Calculated properties

Calculations on TaNbCN (P3m1) (-2.4% biaxial strain in the (10-10) plane) with GGA-PBEsol yield a volume of 13 Å³ per atom.